Simulation summary

[hybrid DFT (HSE06)] BaCaRhH5 (space group Imm2, #44): computed bandgap = 1.1 eV
[DFT (r2SCAN)] Ti4NiCu (space group P4/mmm): E_form = -0.2 eV/atom
[PBEsol+U+V (U and V by linear response)] Mn2FeTaO6 (space group P1, #1), element: Mn: maximum local magnetic moment (PBEsol+U+V) = 4.12 Bohr magnetons
[r2SCANh] Mg3Cd2S5 (space group C2, #5): volume = 24 A^3/atom